monoclinic ZrO2 [P21/c], Se on O's site, on the O site with 3 Zr neighbours at a mean 2.09 Å, net spin 0 μB at charge +2 and 1 μB at charge +1, in a metastable form at charge +2 by HSE06 (remark: it has rearranged away from the named sites; one charge is never the lowest (negative U); the host also self-traps holes; such values missed their lab check) -> emission width at 0 K (hole capture at charge +1) 0.51 eV
dissociation of an isolated TaF<sub>5</sub>(OH<sub>2</sub>) molecule into TaF<sub>4</sub>(OH<sub>2</sub>) and F⁻ upon capture of a free electron by CCSD(T)//ωB97X-D3(BJ) (remark: not checked against measurements) -> thermochemical threshold energy at 0 K 2.95 eV
MoF<sub>6</sub> on the Ti-ended clean TiN(111) slab, coverage 1.08 × 10¹⁴ cm⁻², molecular state by r2SCAN+rVV10 (remark: the slab's magnetism is unchecked; the slab's magnetism is probably much exaggerated; at best metastable, as a reacted form is lower in r2SCAN+rVV10) -> net Bader charge on the adsorbate -1.60 e, work function change on adsorption 1.12 eV, magnitude of the adsorbate's Hirshfeld spin moment 2.12 μB
*MoOF<sub>4</sub> → *MoOF<sub>3</sub> + *F on CH<sub>3</sub>*-precovered Mo(110), 7.1 CH<sub>3</sub>* nm⁻², 1.12 nm² surface supercell by RPBE//rev-vdW-DF2 (remark: the layer rearranges into a higher form than its reference, and a lower one may exist; the barrier may be too high, as the path starts above the reactants' lowest state; the reactant is unbound in this method, so this means little) -> activation barrier from the adsorbed reactant 0.43 eV
product complex of the gas-phase protolysis MgCp2 + HCl → MgCpCl + CpH, singlet spin state by PW6B95-D3(BJ)//ωB97X-D3(BJ) (remark: not checked against measurements) -> enthalpy at 298 K relative to the separated reactants -77.4 kJ/mol
c-In<sub>2</sub>O<sub>3</sub>, Ag atom occupying an In lattice site, charge -1, spin 1/2, on the In site with 6 O at a mean 2.19 Å, about C2 symmetry, nucleus: In with 6 O at 2.15 to 2.19 Å, 3.75 Å from the atom with the most spin, mean of 2 alike by DD-PBE0 on HSE06 geometries (remark: the isotropic part lacks core polarization) -> isotropic ¹¹⁵In hyperfine coupling a -13.2 MHz, axial ¹¹⁵In hyperfine coupling b (A∥ = a + 2b) 1.63 MHz
hydroxylated bixbyite Y<sub>2</sub>O<sub>3</sub>(111), OH_br density = 3.1 nm⁻² (br = bridging), reaction OH* + MeSO3H → O3SMe* + H2O (surface group's replacement), surface cell area 1.94 nm² by r2SCAN+rVV10 (remark: not checked against measurements; a barrierless path may exist; a higher saddle may lie on the way; a lower path may exist; the product isn't quite the equation's; the saddle covers only a later part of the step; the saddle covers only part of the step; the saddle may be that of another motion) -> reverse barrier (from the adsorbed products) 0.81 eV
hydroxylated hexagonal La<sub>2</sub>O<sub>3</sub>(0001) (10.0 OH/nm²), surface O atom (bonded to 3 La, and to Al of the adsorbate; 0.4 Å below the adsorbate-free surface's top heavy atom) beside the adsorbed product of the step O-H* + O-AlMe2* → (O)2AlMe* + CH4 (earlier: AlMe3 monomer binds at O-H and loses Me as CH4), coverage 0.83 × 10¹⁴ cm⁻² by r2SCAN ΔSCF on r2SCAN+rVV10 geometries (remark: its lab check passed, but had no case like this; one of several forms of this termination; the surface is metastable, as it has a lower form; the product may have lower forms; a little less sure, as it converged slowly) -> core-level O 1s binding energy (from the vacuum level of the adsorbate-free surface, calibrated to one measured line) 532.67 eV
gaseous ZrF4(py), name: tetrafluoro(pyridine)zirconium by binary-encounter-Bethe (BEB) theory on G0W0 levels//ωB97X-D3(BJ) (remark: not checked against measurements) -> total electron-impact ionization cross section at 100 eV 20.7 Å², total electron-impact ionization cross section at 200 eV 17.8 Å², total electron-impact ionization cross section at 500 eV 11.1 Å², total electron-impact ionization cross section at 1000 eV 6.92 Å²
amorphous InGaZnO_x (In/Ga/Zn molar ratio 3/1/1), O atom (bonded to 1 In, 2 Ga and 1 Zn; 3.86 Å from the defect) at interstitial H (charge -1; as H on metal; nearest metals In at 1.8 Å, In at 2.3 Å, In at 2.7 Å, In at 3.0 Å and Ga at 3.2 Å) by HSE06 on r2SCAN geometries (remark: such values missed their lab check; a learned potential made the glass; usually not the lowest form at this charge; the sign means little, as η is near 1) -> quadrupole coupling C_Q of ¹⁷O 3.26 MHz
β-Ga2O3 [C2/m], Be on Ga's site next to Ti on Ga's site, charge +1, spin 1/2, on the Ga site with 4 O at a mean 1.84 Å and the Ga site with 6 O at a mean 2.00 Å, about Cs symmetry, nucleus: Ga with 4 O at 1.83 to 1.88 Å, 3.35 Å from the atom with the most spin, mean of 2 alike by DD-PBE0 on HSE06 geometries -> quadrupole coupling eQVzz/h of ⁶⁹Ga 20.8 MHz, net spin on the atom (in its Voronoi cell) 0.000 electrons
HfO<sub>2</sub> (amorphous, 6.7 surface F per nm²), N atom (bonded to 2 C and Hf; one of 2 alike) of intact adsorbed Hf(NMe2)4, coverage 0.84 × 10¹⁴ cm⁻² by r2SCAN on r2SCAN+rVV10 geometries (remark: one small patch, and a learned potential made the glass; the surface is metastable, as it has a lower form) -> Bader charge of N (ground state) -1.29 e, Bader charge of N (with the core hole, counting its charge) -1.19 e, adsorbate's gain of Bader electrons with the core hole (which overstates the charge transfer) 0.12, range of the initial-state N 1s shifts over the like atoms (highest less lowest) 0.12 eV
OH-terminated α-quartz SiO<sub>2</sub>(0001) with 9.7 geminal OH groups per nm², ordered monolayer of the aminosilane C10H16F9NSi (O-H* + R-SiMe2(NMe2) → O-SiMe2R* + HNMe2, R = 1H,1H,2H,2H-perfluorohexyl), molecules packed at 2.44 per nm², 2 to a cell by optB88-vdW on rev-vdW-DF2 geometries (remark: not checked against measurements) -> reaction energy per molecule (from the uncoated surface and the gas, negative if favourable) -1.22 eV
cubic BN, Be atom occupying a B lattice site adjacent to a Be atom occupying a B lattice site, charge 0, atom: N with 3 B at 1.52 to 1.54 Å and 1 Be at 1.62 Å, 1.6 Å from the defect by r2SCAN ΔSCF (remark: such values missed their lab check; the ground state's spin is unsure; less sure, as charge may have moved towards the hole) -> core-level N 1s binding-energy shift (relative to the perfect crystal) -1.20 eV, final-state (screening) part of the N 1s shift (relative to the perfect crystal) 0.01 eV
solid C4H14B2Cl6N2Si2 (SMILES C[Si](C)(Cl)[NH+]1[B-](Cl)(Cl)[NH+]([Si](C)(C)Cl)[B-]1(Cl)Cl), molecular crystal, space group Pbca, Z = 4 by PBE0-D4//rev-vdW-DF2 (remark: the same calculation in rev-vdW-DF2 missed its lab check on differences between like compounds) -> static sublimation energy (no vibrations) 111.1 kJ/mol, sublimation enthalpy at 298 K 107.5 kJ/mol, D4 dispersion part of the static sublimation energy 111.8 kJ/mol
Pd on Zr's site in amorphous Ni50Zr50, mean over sites by r2SCAN (remark: a learned potential made the glass) -> Bader charge of Pd -0.99 e, Bader volume of Pd 20.4 Å³, magnetic moment of Pd 0 μB, distance from Pd to its nearest atom 2.60 Å
HfO<sub>2</sub> on (001)-oriented Ge, O atom (bonded to 1 Ge at 1.77 Å and 2 Hf at 2.24 to 2.40 Å; 3.7 Å from the defect's centre; 0.8 Å into the amorphous HfO2 from the interface) at a Ge dangling bond (backed by three Ge) with added F (charge 0; at the interface) in a stack by r2SCAN ΔSCF on HSE06 geometries (remark: atoms' shifts narrowly missed their lab check; one small model of the interface) -> core-level O 1s binding-energy shift (relative to the mean line inside the amorphous HfO2 without the defect) 0.70 eV
short-circuited capacitor of tetragonal P4mm PbZr<sub>0.5</sub>Ti<sub>0.5</sub>O<sub>3</sub>(001) with Ir-terminated IrAl(001) electrodes, 17 cation planes thick, ending in (Zr,Ti)O2, ordered alloy, CsCl-type IrAl strained to fit the film, abrupt single-domain model by PBEsol on r2SCAN+rVV10 geometries (remark: the same calculation in r2SCAN+rVV10 missed its lab check; the electrode is strained by up to 5.7%; sensitive to the k-mesh; carriers spilled into the film in r2SCAN+rVV10, so barriers and fields reflect a pinned band edge, not the interface; includes any change in the interface's bonding) -> change in the electron barrier on polarization switching (pointing away from the electrode minus toward it) 1.19 eV
polar orthorhombic (Pca21) ZrO2 with uncompensated vacancies on 1.56% of the O sites, (001) film at +2% biaxial strain, Zr32O63 cell, uniform polarization reversal with oxygen crossing the cation planes, through Pbcm by r2SCAN+rVV10 -> mean travel of the anions relative to the cations 0.723 Å, effective charge of an anion over its travel -2.09 e
the reaction Nb(CH3)3Cl2* → Nb(CH3)2Cl2* + CH3* on Si-terminated NbSi2(10-12) precovered with 3.3 N(CH3)2 per nm², 1.53 nm² cell by r2SCAN+rVV10//rev-vdW-DF2 (remark: the same calculation in rev-vdW-DF2 missed its lab check on clean surfaces' barriers; the layer rearranges into a higher form than its reference, and a lower one may exist; the search may have missed a lower arrangement of the layer) -> activation barrier from the adsorbed reactant 0.21 eV, energy of the transition state relative to the gas-phase reactant -0.73 eV, energy of the transition state less that on the clean surface, both relative to the gas 0.78 eV
ScAl [Pm-3m], Si atom occupying an Al lattice site, chemical-potential range limited by precipitation of the pure elements or by vacancies forming spontaneously, without other compounds as competing phases by RPBE on r2SCAN geometries (remark: not checked against measurements) -> solution energy (Sc-rich, Si from bulk Si) -0.81 eV, solution energy (Al-rich, Si from bulk Si) 0.05 eV
AlP (F-43m) with Cd on 6.25% of the Al sites (1.5×10²¹ cm⁻³), periodic array of neutral dopants, at the undoped r2SCAN lattice, no spin-orbit coupling by r2SCAN (remark: not checked against measurements; the mass is rough, as the band is strongly mixed) -> band velocity relative to the undoped band's (corrected for the array's band folding, at the Fermi surface) 0.94
hydrolytic cleavage of the tin–oxygen bond of the SnO<sub>2</sub> model compound Sn(OH)<sub>3</sub>-OSn(OH)<sub>3</sub> by H<sub>3</sub>O⁺ in aqueous acid, hydrolytic pathway, 1 M etchant, 2 added explicit waters by B3LYP-D4/C-PCM (remark: this method missed its lab check; rough, as its top isn't a saddle; the metal has fewer neighbors than in many solids, so may react far more easily than its film; the metal may hold too few waters; ωB97M-V's barriers on metals are below measured ones; forms with a further bridge, which can be much lower, were left out) -> Gibbs energy rise at 25 °C (between the two points that set ωB97M-V's barrier) 37.4 kJ/mol
TaC [Fm-3m], Ca solute, chemical-potential range limited by precipitation of the pure elements or by vacancies forming spontaneously, without other compounds as competing phases by RPBE on r2SCAN geometries (remark: the same calculation in r2SCAN missed its lab check; this route is in doubt) -> equilibrium activation energy of diffusion by Ta vacancies, from its most stable site (Ta-rich) 7.86 eV, equilibrium activation energy of diffusion by Ta vacancies, from its most stable site (C-rich) 7.44 eV